Calculated properties

compound, space group, case, theory, remark, result
"bare α-quartz SiO₂(0001), closed by siloxane bridges", -, "one impact of a neutral 50 eV Ar atom, incident along the normal, aimed at a point 0.1 Å from the highest Si atom, on a line that passes 1.57 Å from O at the top and 1.51 Å from O 0.1 Å below the top, slab at 0 K, depths below the host's highest atom, negative above it", r²SCAN molecular dynamics, "one trajectory, not a mean", potential energy gained by the system at time 44.2 fs 26.63 eV; potential energy gained by the system at time 63.8 fs 28.23 eV; potential energy gained by the system at time 81.6 fs 25.82 eV; potential energy gained by the system at time 123.7 fs 21.52 eV; potential energy gained by the system at time 373.7 fs 12.48 eV
"Si(100)-(2×1):H,OH with one of each on every dimer and all OH along the same edge of the row", -, "Ti atom (bonded to 4 Br, and to O of the surface) of intact adsorbed TiBr4, coverage 0.85 per nm²", PBEsol ΔSCF on r²SCAN+rVV10 geometries, "its lab check passed, but had no case like this; the surface is metastable, as it has a lower form; its calibration, in a metal, may not carry over; less sure, as electrons probably drifted into a level that the hole pulls down; less sure for a transition metal in a compound", "Ti 2p3/2 binding energy (referenced to the vacuum level of the adsorbate-free surface, calibrated to one measured line) 461.04 eV"
amorphous Ga-Zn oxide (Ga:Zn = 1:1), -, "defect-free, quenched sample 5", LAK ΔSCF on r²SCAN geometries, such values missed their lab check; a learned potential made the glass, shift of the average ΔBE (O 1s − Ga 2p) from its value in crystalline β-Ga₂O₃ -0.08 eV; change in the mean O 1s − Zn 2p binding energy difference relative to crystalline ZnO -0.12 eV
single Ca atom on freestanding GaS monolayer with one S vacancy in the top S layer, -, -, rev-vdW-DF2 on r²SCAN+rVV10 geometries, the same calculation in r2SCAN+rVV10 missed its lab check, "energy of the transition state for crossing the sheet, with the free atom as zero -0.57 eV; energy change from an adatom on the pristine sheet to the transition state for crossing the sheet 1.01 eV"
monoclinic zirconia, -, "magnesium at the zirconium position neighboring carbon at the oxygen position, charge +1, spin 1/2, on the O site with 3 Zr at a mean 2.09 Å, about C1 symmetry, nucleus: Mg with 4 O at 1.95 to 2.05 Å and 1 C at 2.10 Å, part of the defect, 2.1 Å from the atom with the most spin", DD-PBE0 on HSE06 geometries, this charge is never the stable one; the isotropic part lacks core polarization, isotropic hyperfine constant a(²⁵Mg) -43.0 MHz; ²⁵Mg axial hyperfine parameter b (A∥ = a + 2b) -3.14 MHz
bare Co(0001), -, "band of the Hf-Cl stretch of Cl bonded to Co and Hf (one mode per cell) at the reacting site after the step HfCl4 → HfCl3* + Cl*, 0.8 nm² cell", r²SCAN+rVV10, the product may have lower forms, mean length of the bonds involved in the stretch 2.376 Å; bond-parallel Cartesian force constant k_∥ between the two bonded atoms 10.7 eV/Å²
the reaction HCOOH* → COOH* + H* on Rh(111) precovered with 3.0 PF3 per nm², -, 1.01 nm² cell, harmonic transition-state theory on r²SCAN+rVV10//rev-vdW-DF2, the same calculation in rev-vdW-DF2 missed its lab check on clean surfaces' barriers; the slab's lower magnetic state isn't used, "log10 k_fwd (s⁻¹) at 200 °C 9.0; log10 k_fwd (s⁻¹) at 300 °C 9.7; log10 k_fwd (s⁻¹) at 400 °C 10.1; log10(k_rev/s⁻¹) at 300 °C, per site at unit coverages 2.9"
amorphous oxide with a metal composition of In:Ga:Zn = 2:1:3, -, "Zn atom (neighbours O at 1.92, 1.93 and 2.04 Å; H at 1.69 Å; nearest metal In at 2.76 Å; 1.69 Å from the defect) at an O vacancy holding one H (charge +1; as H on metal; the missing O was bonded to 1 In, 1 Ga and 1 Zn; nearest metals Zn at 1.9 Å, In at 2.2 Å, In at 3.0 Å, Zn at 3.1 Å and Zn at 3.1 Å)", HSE06 on r²SCAN geometries, such values missed their lab check; a learned potential made the glass; includes a lasting rearrangement of the glass, ⁶⁷Zn quadrupolar coupling constant C_Q 16.0 MHz; asymmetry parameter η of the electric field gradient tensor 0.71
amorphous In-Ga oxide (In:Ga = 1:2), -, "O atom (bonded to 1 In and 2 Ga at 1.83 to 2.10 Å), defect-free, quenched sample 8", HSE06 on r²SCAN geometries, such values missed their lab check; a learned potential made the glass, ¹⁷O quadrupole coupling C_Q (eQV_zz/h) 5.56 MHz
pristine Cu(111) slab, -, "band of the symmetric Mo-Cl stretch of Cl bonded to Cu and Mo (one mode per cell) at the reacting site after the step MoO2Cl2 → MoOCl2* + O*, 0.9 nm² cell", PBEsol, such values missed their lab check in r2SCAN+rVV10; the product may have lower forms, band position (harmonic approximation) 340 1/cm
amorphous In-Zn oxide (In:Zn = 1:2), -, "O atom (bonded to 1 In and 3 Zn; 2.74 Å from the defect) at interstitial H (charge -1; as H on metal; nearest metals Zn at 1.6 Å, In at 2.2 Å, Zn at 2.4 Å, In at 3.1 Å and Zn at 3.1 Å)", r2SCAN, "not checked against measurements; a learned potential made the glass; usually not the lowest form at this charge; without the cell's charged background, about 0.2 eV higher per unit of positive charge; with the core hole its sign may differ", "O 1s XPS binding energy shift (initial-state approximation) referenced to the mean of all O sites in the defect-free film 0.37 eV; ΔE_B(O 1s, initial state) with respect to the same site in the defect-free cell -0.01 eV"
HfZrO4, Pc, "F on O's site next to Sc on Hf's site, an ordered alloy, in its lowest form at each charge", DD-r²SCAN, not checked against measurements, "lowest principal elastic dipole moment at charge 0 (positive sign: defect expands the lattice) -2.1 eV; middle principal value of the elastic dipole tensor P_ij at q = 0 (positive = expands the crystal) 1.0 eV; elastic dipole tensor, max. principal value (q = 0, > 0 for expansion) 2.4 eV"
wurtzite aluminum nitride, P6₃mc, "zinc at the aluminum position neighboring titanium at the aluminum position, charge +1, spin 1/2, about Cs symmetry, nucleus: N with 3 Al at 1.85 to 1.88 Å and 1 Zn at 1.95 Å, 3.29 Å from the atom with the most spin, mean of 2 alike", HSE06, -, isotropic part of the nitrogen-14 hyperfine tensor 2.80 MHz; ¹⁴N dipolar HFCC A_dip (A∥ = A_iso + 2A_dip) 3.62 MHz; C_Q(¹⁴N) 1.14 MHz; η_Q 0.38; net unpaired spin inside the atomic Voronoi polyhedron 0.067 electrons; atomic s spin population ρ_s (PAW sphere) 0.002 electrons
monoclinic HfO2, P21/c, "Al on Hf's site next to a vacancy of O, on the O site with 3 Hf neighbours at a mean 2.08 Å, net spin 1 μB at charge +2 and 0 μB at charge +1, in a metastable form at charge +1", DD-r²SCAN + one-dimensional multiphonon theory with HSE06 coupling, "the host also self-traps holes; from an extrapolated curve; such values missed their lab check badly, and real capture can be far faster", direct MPE hole capture cross section at 300 K (initial charge +1) 2.2e-17 cm²
"initially bare α-Al2O3(0001), then modified (O replaced by 2 F: 2.9 per nm²)", -, "recoil ejection of F from the surface, kick along the outward normal to the F atom, which has 2 F-Al bonds to the surface and lies 0.32 Å below the highest atom, 1.37 nm² cell at 0 K", r2SCAN, -, "mean length of its F-Al bonds to the surface before the kick 1.87 Å; q(F) of the kicked atom (Bader partitioning, before recoil) -0.87 e; avg. Bader charge (bonded Al neighbors, pre-kick) 2.51 e"
cyclo[CCCH₂CHCCHCH₂CH]* + O* → cyclo[CCCHCH₂CHCCHCH]* + OH* on Pt(111), -, -, RPBE//rev-vdW-DF2, -, E_act vs. separately adsorbed reactants 1.54 eV
the gas-phase dissociative ionization e⁻ + SiBr(NMe2)2 → SiBr(NMe2) + NMe2⁺ (rearranged) + 2 e⁻, -, -, CCSD(T)//ωB97X-D3(BJ), not checked against measurements, thermochemical onset at 0 K 7.71 eV
H in place of one Ni atom 3.4 Å below the ferromagnetic Ni(100) surface, -, "H sits at the side of the vacancy, whose formation is included", RPBE on rescaled rev-vdW-DF2 geometries, the same calculation in rev-vdW-DF2 missed its lab check on pure metals, "substitution energy of H for Ni, H from gaseous ½ H₂, Ni returned to ferromagnetic solid Ni 1.42 eV; seg. energy (ref. like site at depth 5.2 Å, negative favors this site) 0.06 eV"
"clean NiSi(010) (Pnma setting, b the shortest axis)", -, "Co atom (bonded to 5 C and Co) of intact adsorbed dicobalt hexacarbonyl tert-butylacetylene, coverage 0.44 per nm²", RPBE ΔSCF on r²SCAN+rVV10 geometries, "its lab check passed, but had no case like this; the thin slab distorts; the surface is metastable, as it has a lower form; partly dissociated, with a bond stretched by over 18%; its calibration, in a metal, may not carry over; a bond of the surface opens; less sure for a transition metal in a compound", "Co 2p3/2 BE (vs. E_F, one-point calibration to experiment) 779.37 eV"
an extra Ga atom in amorphous Al3O3N, -, "charge +1, mean over cells", PBEsol on r²SCAN geometries, not checked against measurements; a learned potential made the glass; a lower path may be missing, barrier to diffuse 10 Å from its lowest-energy site 2.77 eV
cubic boron arsenide, F4̄3m, "manganese at the boron position, net spin 4 μB at charge 0 and 5 μB at charge -1", HISS, "such barriers missed their lab check, and real ones can be far lower", "Marcus-theory energy barrier to hole capture, initial charge -1 0.39 eV"
tetragonal ordered In₀.₅Al₀.₅P, P4̄m2, "interstitial titanium atom, with the pure elements as reservoirs", r²SCAN with HSE06 band edges, a lower state may be missing; not checked against measurements, formation energy with the Fermi level at midgap 1.49 eV; lowest-formation-energy charge state at midgap 1 e
Ni2Al3, P-3m1, "Ag migration by the vacancy mechanism, on Ni's site, paired with a vacancy of Ni", PBEsol on r²SCAN geometries, "not checked against measurements; the whole cell distorts, so it may depend on the cell's size; an upper bound; activation energies built on it missed their lab check", "diffusion barrier along [001] 2.74 eV; upper bound on the barrier to 3D long-range migration, E_m 2.87 eV; highest saddle-point energy for solute jumps, relative to the most stable solute–vacancy pair 2.20 eV"
"β-Si₃N₄(0001) (OH: 6.0 nm⁻², NH: 6.0 nm⁻²)", -, "band of the Si-O stretch of OH bonded to Si (3 modes per cell) at the reacting site after the step O-H* + Hf(NMe2)4 → O-Hf(NMe2)3* + HNMe2, 1.5 nm² cell", rev-vdW-DF2, the product may have lower forms, mean length of the bonds involved in the stretch 1.648 Å
gaseous NbF4(NCO), -, name: tetrafluoro(isocyanato)niobium, binary-encounter-Bethe (BEB) theory on G0W0 levels//ωB97X-D3(BJ), not checked against measurements, maximum total EI cross section 12.8 Å²; electron impact energy at maximum σ_ion 108 eV
CuCl(110), -, "reaction Cu* + NMe3(g) → Cu(NMe3)* at a top Cu atom (originally bonded to 3 Cl), 1.60 nm² cell", ωB97M-V//r²SCAN+rVV10, "not checked against measurements; the whole slab distorted, so it may not be the real surface", energy change on ligand uptake -0.92 eV
gas-phase dissociation LaCp2(SH) → LaCp2 + SH, -, -, PBE0-D3(BJ)//ωB97X-D3(BJ), not checked against measurements, energy required to break the bond at T = 0 K 3.97 eV
cubic niobium (Nb), Im3̄m, "freestanding NW (wire axis ∥ [110], D = 1.54 nm), 48 atoms per repeat", PBEsol on rescaled r²SCAN geometries, not checked against measurements, excess energy with respect to bulk at 0 K 0.754 eV/atom; surface excess energy based on nominal area at 0 K 2.60 J/m2
"OH⁻ attack on the Si-C bond of SiF₃-CH=CH₂ in water, a cluster model of pristine or plasma-treated low-k dielectric", -, "3 further explicit waters, etchant at 1 mol/L, an alternative to the lowest path found, associative path", LC-ωPBE-D3(BJ)/SMD//B3LYP-D4, "this method missed its lab check; rough, as a constrained structure stands in for a saddle", Gibbs free energy of activation ΔG‡ at 25 °C for the greatest climb from the reactants or any previously reached minimum 130.1 kJ/mol
cleavage of the Ge–F bond in Ge(OH)₃-F by aqueous H₃PO₄, -, "3 further explicit waters, etchant at 1 mol/L, associative path", PBE0-D3(BJ)/SMD//B3LYP-D4, this method missed its lab check, "relative Gibbs energy of the intermediate adduct (25 °C, separated reactants taken as zero) -9.1 kJ/mol"
pristine InP(110), -, "recoil ejection of P from the surface, kick along the outward normal to the P atom, which has 3 P-In bonds to the surface and lies 0.01 Å below the highest atom, 1.47 nm² cell at 0 K, one trajectory after a recoil of 6.791 eV", r²SCAN molecular dynamics, -, height of the P atom above its initial position at 100.95 fs 3.56 Å
gaseous In(OAc), -, name: (acetato)indium, binary-encounter-Bethe (BEB) theory on G0W0 levels//ωB97X-D3(BJ), not checked against measurements, electron collisional ionisation rate coefficient in a Maxwellian plasma with kT_e = 2 eV 3.4e-16 m³/s; electron collisional ionisation rate coefficient in a Maxwellian plasma with kT_e = 3 eV 2.5e-15 m³/s; electron collisional ionisation rate coefficient in a Maxwellian plasma with kT_e = 5 eV 1.6e-14 m³/s; electron collisional ionisation rate coefficient in a Maxwellian plasma with kT_e = 10 eV 8.1e-14 m³/s